Calculated properties

SevenNet-l3i5 (machine-learned potential) predicts that orthorhombic V$_{5}$Co (#65) has a cell volume per atom of 12.9 Å3/atom.